First-principles data

monoclinic HfO2 (space group P21/c), (Va_O + Al_Hf) complex, charge +1, on the O site with 3 Hf at 2.04 to 2.14 Å
functional: r2SCAN meta-GGA
remark: such values missed their lab check, which had only other elements; the frozen core may make Hf's shifts 10 to 20% too large
initial-state chemical shift of the hafnium 4f binding energy for one atom 3.1 Å from the centre of the defect, referenced to the perfect lattice: 0.14 eV
initial-state chemical shift of the hafnium 4f binding energy for one atom 3.2 Å from the centre of the defect, referenced to the perfect lattice: 0.23 eV
initial-state chemical shift of the hafnium 4f binding energy for one atom 3.3 Å from the centre of the defect, referenced to the perfect lattice: 0.44 eV
initial-state chemical shift of the hafnium 4f binding energy for one atom 5.8 Å from the centre of the defect, referenced to the perfect lattice: 0.43 eV